First-principles data

LiAg<sub>3</sub> (space group #194), Li<sub>i</sub>[0], biaxial ε<sub>∥</sub> = +3% on (0001), 24 atoms/cell by PBEsol (remark: doubtful) => DOS within ~0.4 eV of E<sub>F</sub> 0.244 states/eV per atom